First-principles data

When substitutional Hf on the Al site at the 180° domain wall lying in the (21-30) plane of wurtzite AlN (IDB* with kinks every 2½ cells, wall stepping by motion of these kinks, +4% biaxial strain perpendicular to the polar axis, charge state +1, one defect per 83 Å² of wall area) is calculated with HSE06 on r²SCAN+rVV10 geometries (remark: not checked against measurements), the barrier for the same area of wall without the defect is 0.654 eV.